{"formula": "tetragonal (P42/nmc) ZrO2 with Sn on 18.8% of the cation sites", "case": "stress-free, one quasi-random Zr26Sn6O64 cell", "xc": "r2SCAN+rVV10", "remark": "not checked against measurements", "mean optical permittivity": 4.95}
{"formula": "amorphous Si2N2O with 1.7 NH2, 3.4 OH and 3.4 NH per nm²", "case": "reaction O-H* + SiH3Me → O-SiH2Me* + H2 (SiH3Me = methylsilane), 1.18 nm² cell", "xc": "r2SCAN+rVV10", "remark": "its edge-sharing tetrahedra may be unusually reactive; one patch of a glass that a learned potential made; the slab has a lower form", "length of the new Si-O bond in the product [Å]": 1.64}
{"formula": "solid C8H12O8Si (SMILES CC(=O)O[Si](OC(C)=O)(OC(C)=O)OC(C)=O)", "case": "molecular crystal, space group P-421c, 2 formula units per primitive cell", "xc": "rev-vdW-DF2", "remark": "this method missed its lab check on differences between like compounds; probably too high, as the crystal has no thermal expansion or disorder", "sublimation entropy at 298 K and 1 bar [J/(mol K)]": 263}
{"formula": "single gas-phase pair of neutral He and Zr atoms", "case": "vs. Ecm, classical scattering on the repulsive part of V(r), lowest state found", "xc": "scalar-relativistic Hartree-Fock", "remark": "not checked against measurements", "momentum-transfer cross section (at 100 eV) [Å²]": 1.67, "momentum-transfer cross section (at 300 eV) [Å²]": 0.819, "momentum-transfer cross section (at 1000 eV) [Å²]": 0.315, "momentum-transfer cross section (at 3000 eV) [Å²]": 0.108}
{"formula": "amorphous In-Ga-Zn oxide (In:Ga:Zn = 1:4:1)", "case": "O atom (bonded to 1 In and 2 Ga; 3.27 Å from the defect) at an O vacancy holding two H (charge +2; as one H on metal and a hydroxyl; the missing O was bonded to 1 In and 2 Ga; nearest metals Ga at 1.6 Å, Ga at 2.0 Å, In at 2.6 Å, Ga at 3.2 Å and Ga at 3.3 Å)", "xc": "r2SCAN", "remark": "not checked against measurements; a learned potential made the glass; without the cell's charged background, about 0.2 eV higher per unit of positive charge; with the core hole its sign may differ", "initial-state O 1s binding-energy shift (relative to its element's mean in the defect-free film) [eV]": 0.03, "initial-state O 1s binding-energy shift (relative to the same atom without the defect) [eV]": 0.04}
{"formula": "Be-Zr co-doped wurtzite AlN with 16.7% Be and 16.7% Zr on the cation sites", "case": "zero stress, one Al₃₂Be₈Zr₈N₄₈ special quasirandom structure (SQS)", "xc": "LDA", "static permittivity perpendicular to c (at fixed strain)": 10.95, "static permittivity along c (at fixed strain)": 16.89}
{"formula": "L21 Cu₂TiIn", "case": "r2SCAN-optimized geometry", "xc": "PBEsol", "product ρλ of resistivity and mean free path (constant mean free path) [×10⁻¹⁶ Ω m²]": 12.4}
{"formula": "gas-phase dissociative ionization e⁻ + ZrF3(NMe2) → ZrF3 + NMe2⁺ + 2 e⁻", "xc": "ωB97M-V//ωB97X-D3(BJ)", "remark": "not checked against measurements; a ground state's spin is unsure; the ion is taken intact, though it has a lower isomer", "thermochemical threshold energy at 0 K [eV]": 12.66}